RPBE on rescaled r2SCAN geometries gives (10-10) cleavage through a layer of substitutional O on N sites in TaN (P-6m2) (WC-type structure, 2.95 O per nm² or 1 per 4 primitive surface cells, neutral cell, cleaved between planes 1.70 Å apart, N-terminated on one side and Ta-terminated on the other) (remark: not checked against measurements; may be of another magnetic state; the clean faces are a reconstruction, which may need heat to form) a change in relaxed cleavage energy per oxygen atom (energy of segregation from the crystal to the cleaved surface, negative means embrittlement) of -2.43 eV, a relative change in relaxed W_sep vs. the pure crystal of -38.6 % and a relaxed W_sep (total for the two surfaces) of 1.789 J m⁻².